When RbCdBiI6 (P312, #149) (at 1.5 GPa) is calculated with DD-PBE0, the calculated energy band gap is 3.96 eV.
We ran PET-OMat-S (machine-learned potential) on BeCd3Te3S (Cm, #8) and found that its Hill shear modulus is 18.55 GPa, its Hill Young's modulus EH is 48.66 GPa, its Poisson's ratio from the Hill-averaged bulk and shear moduli is 0.312, its speed of sound (longitudinal, polycrystalline) is 3.566 km s⁻¹, its polycrystalline shear wave velocity is 1.865 km s⁻¹ and its Debye temperature derived from elastic moduli is 200.8 K.
When V3Ni2 (I4/mmm, #139) (+2% uniaxial strain along [001]) is calculated with r2SCAN, the minimum optical phonon frequency ω_min at the Γ point (imaginary modes negative) is 113.7 cm-1.
When VPd2Ag (P4/mmm, #123) is calculated with r²SCAN+rVV10, the cell volume per atom is 14.8 Å3/atom.